{"formula": "rhombohedral GaPSZn", "sg": "R3m, No. 160", "xc": "PET-OMAD-S (machine-learned potential)", "formation energy [eV/atom]": -0.60}
{"formula": "cubic Ca2FeO6Zr", "sg": "Fm-3m, No. 225", "xc": "PBE", "density [g/cm³]": 4.479}